First-principles data

| Crystal | Space group | Case | Method | Substitution energy [eV] |
|---|---|---|---|---|
| InGa4BAs6 | P-4m2 | Pb substituting for In, 1 in 4 | HSE06 hybrid DFT | 1.78 |